gaseous HfI3⁻, singlet, anion of: hafnium triiodide / ωB97M-V//ωB97X-D3(BJ) (remark: a ground state's spin is unsure; spin-contaminated) / E(triplet) − E(singlet) 0.11 eV
gaseous Rh(MeCp)(C2H4), name: (ethylene)(methylcyclopentadienyl)rhodium / PBE0-D3(BJ)//ωB97X-D3(BJ) / E(triplet) − E(singlet) 0.36 eV
gaseous Co(SiH3)(CO)3, name: tricarbonyl(silyl)cobalt / PBE0-D3(BJ)//ωB97X-D3(BJ) / E(triplet) − E(singlet) 0.39 eV
gaseous Hf(EtCp)(NMe2), name: (dimethylamido)(ethylcyclopentadienyl)hafnium / PBE0-D3(BJ)//ωB97X-D3(BJ) / E(triplet) − E(singlet) 0.06 eV